Simulation summary

crystal & system & theory & remark & desorption rate constant at 200 °C, log10(k/s⁻¹) & desorption rate constant at 300 °C, log10(k/s⁻¹) & desorption rate constant at 400 °C, log10(k/s⁻¹) \\
\hline
CH3CH(CH3)NC(CH3)NC(CH3)CH3 adsorbed on Al/Ni-terminated NiAl(110) & - & detailed balance with unit sticking on rev-vdW-DF2 & this method missed its lab check on binding energies & 3.4 & 6.4 & 8.5 \\
RhH(CO)4 adsorbed on Rh(111) & - & detailed balance with unit sticking on r2SCAN+rVV10//rev-vdW-DF2 & the same calculation in rev-vdW-DF2 missed its lab check on binding energies; a bond is so stretched that an adsorbate may be little more than its pieces; some starts fell apart, so it may be short-lived; the slab's lower magnetic state isn't used & -28.3 & -20.1 & -14.5 \\
cyclic CH₂CH₂CH₂CH₂CH₂CH₂ adsorbed on the Mo(111) surface & - & detailed balance with unit sticking on r2SCAN+rVV10//rev-vdW-DF2 & the same calculation in rev-vdW-DF2 missed its lab check on binding energies & 7.5 & 8.8 & 9.6 \\
BHCl₂ on the (111) surface of copper & - & detailed balance with unit sticking on rev-vdW-DF2 & this method missed its lab check on binding energies & 9.8 & 10.9 & 11.6 \\
Ir(cod)Cp adsorbed on Ir(111) & cod: 1,5-cyclooctadiene & detailed balance with unit sticking on r2SCAN+rVV10//rev-vdW-DF2 & the same calculation in rev-vdW-DF2 missed its lab check on binding energies & 1.3 & 4.2 & 6.2 \\
H₂O adsorbed on Si-terminated t-MoSi₂(112) & - & detailed balance with unit sticking on r2SCAN+rVV10//rev-vdW-DF2 & the same calculation in rev-vdW-DF2 missed its lab check on binding energies & 9.9 & 10.7 & 11.2 \\
SiI₃OCH(CH₃)₂/C49-TiSi₂(021) (Si-terminated, a < c < b) & - & detailed balance with unit sticking on rev-vdW-DF2 & this method missed its lab check on binding energies & 10.1 & 11.4 & 12.3 \\
CH₃CH₂CH₂CH₃ on Al/Ir-terminated IrAl(110) & - & detailed balance with unit sticking on optB88-vdW//rev-vdW-DF2 & the same calculation in rev-vdW-DF2 missed its lab check on binding energies & 10.6 & 11.4 & 12.0 \\
Ru(cymene)(tmm) adsorbed on Ru(0001) & cymene: p-cymene, tmm: trimethylenemethane & detailed balance with unit sticking on rev-vdW-DF2 & this method missed its lab check on binding energies & -1.1 & 2.3 & 4.6 \\
H2O adsorbed on Si-terminated NbSi2(10-12) & - & detailed balance with unit sticking on r2SCAN+rVV10//rev-vdW-DF2 & the same calculation in rev-vdW-DF2 missed its lab check on binding energies & 9.7 & 10.5 & 11.1 \\
cyclo[CH(SiCl3)CHCHCHCH] adsorbed on Si-terminated Mo3Si(110) & - & detailed balance with unit sticking on optB88-vdW//rev-vdW-DF2 & the same calculation in rev-vdW-DF2 missed its lab check on binding energies & 9.4 & 10.9 & 12.0 \\
Al(CH₃CH(CH₂)CH₃)2Cl adsorbate on the (111) face of Al₃Sc terminated by aluminum and scandium & - & detailed balance with unit sticking on optB88-vdW//rev-vdW-DF2 & the same calculation in rev-vdW-DF2 missed its lab check on binding energies & -2.0 & 1.6 & 4.1 \\